Simulation summary

calcium indium oxide (CaIn₂O₄) [Pnma, #62]
functional: DFT (r2SCAN)
remark: without LO-TO splitting
maximum zone-center phonon frequency (no LO-TO splitting): 657 cm^-1